First-principles data

We ran HSE06+D3 on ZnInAsS [R3m, no. 160] and found that its calculated bandgap energy is 1.0 eV. When AlAsO4 [P3121] is calculated with G0W0 with spin-orbit coupling, the calculated bandgap energy is 8.0 eV. Experiment gives WO3 (phase not stated) a band gap of 2.8 eV (orthorhombic). We ran DD-RSH-CAM with spin-orbit coupling on WO3 [P2_1/c, no. 14] and found that its calculated bandgap energy is 3.9 eV. We ran r2SCAN meta-GGA on BaZnSn3 [I4mm, no. 107] and found that its calculated bandgap energy is 0.0 eV. We ran HSE06 hybrid DFT on TlAlF4 [C2/c, no. 15] and found that its calculated bandgap energy is 5.5 eV. We ran G0W0 with spin-orbit coupling on BaZnBe2O4 [P-62c, no. 190] and found that its calculated bandgap energy is 5.2 eV. When HfZr9In2 [Pmmm] is calculated with r2SCAN meta-GGA, the calculated bandgap energy is 0.0 eV. When TaO(AsO4) [Pnma, no. 62] is calculated with DD-r²SCANH with spin-orbit coupling, the calculated bandgap energy is 6.1 eV. We ran HSEsol on CdAuO2 [P-1] and found that its calculated bandgap energy is 2.2 eV. When Sr2Nb2O7 (layered perovskite, Cmc21) is measured, the band gap is 3.9 eV. When Sr2Nb2O7 [Cmcm, no. 63] is calculated with r²SCANh, the calculated bandgap energy is 3.7 eV. When ScInS3 [Cmc2_1, no. 36] is calculated with DD-r²SCANH with spin-orbit coupling, the calculated bandgap energy is 3.0 eV. When Dy2MnTcO6 [P2_1/c, no. 14] is calculated with r²SCAN+U (remark: 4f levels left out), the calculated bandgap energy is 1.4 eV. We ran HSE06 hybrid DFT on SrHo2PdO5 [P4/mbm] (remark: 4f levels left out) and found that its calculated bandgap energy is 4.0 eV. We ran r2SCAN meta-GGA on Zr6CN2 [P-31m, no. 162] and found that its calculated bandgap energy is 0.0 eV. We ran HSE06 hybrid DFT on Sc4TeS5 [C2/m] and found that its calculated bandgap energy is 0.5 eV. We ran r2SCAN meta-GGA on Sc4GeS3 [Cmmm] and found that its calculated bandgap energy is 0.0 eV. When CaCd2ZnSe4 [I-42m] is calculated with HSE06 hybrid DFT, the calculated bandgap energy is 2.2 eV. We ran HSE06 hybrid DFT on CaZr5O11 [Cmcm, no. 63] and found that its calculated bandgap energy is 5.5 eV. We ran HSE06 hybrid DFT on AcGaO3 [Pm-3m, no. 221] and found that its calculated bandgap energy is 4.9 eV. We ran DD-r²SCANH with spin-orbit coupling on Lu3Sb5O12 [I-43m, no. 217] and found that its calculated bandgap energy is 4.9 eV. When K2Zn3SnP4 [Cm] is calculated with r²SCAN+rVV10, the calculated bandgap energy is 0.5 eV. When Li3Pd4 [R-3, no. 148] is calculated with r²SCAN+rVV10, the calculated bandgap energy is 0.0 eV. When HfZr2N4 [Cmcm, no. 63] is calculated with HSE06 hybrid DFT, the calculated bandgap energy is 0.8 eV. When HgBiAs [R3m, no. 160] is calculated with r²SCAN+rVV10, the calculated bandgap energy is 0.0 eV. When Ho2GeBr2 [R-3m] is calculated with HSE06+D3 (remark: 4f levels left out), the calculated bandgap energy is 0.4 eV. We ran HSE06 hybrid DFT on orthorhombic LaInO3 [Pnma] and found that its calculated bandgap energy is 4.4 eV. When Ca2Hf3O8 [C2/m] is calculated with HSE06 hybrid DFT, the calculated bandgap energy is 5.8 eV. We ran r²SCAN+rVV10 on Sc3C2 [R-3m, no. 166] and found that its calculated bandgap energy is 0.0 eV. Measurements on CdSnP2 (I-42d) find a band gap of 1.17 eV (chalcopyrite, 298 K, direct). When CdSnP2 chalcopyrite is calculated with HSE06 hybrid DFT, the calculated bandgap energy is 1.1 eV. We ran r2SCAN meta-GGA on Mg2InSn3 [Cmmm, no. 65] and found that its calculated bandgap energy is 0.0 eV. We ran r2SCAN meta-GGA on LiZn3Ga [Cmcm, no. 63] and found that its calculated bandgap energy is 0.0 eV. We ran HSE06 hybrid DFT on Ba2La2O5 [Cmce, no. 64] and found that its calculated bandgap energy is 4.6 eV.